DFT (PBEsol) run on Co2Mn2ZrCa (Imm2), (001) in-plane biaxial strain of -1% finished: unit-cell parameter a = 4.929 Å, b lattice parameter = 5.008 Å, c lattice constant = 6.919 Å, crystal density = 6.981 g/cm3, average distance from each atom to its closest neighbor = 2.589 Å, shortest bond length from Zr to its first coordination sphere = 2.855 Å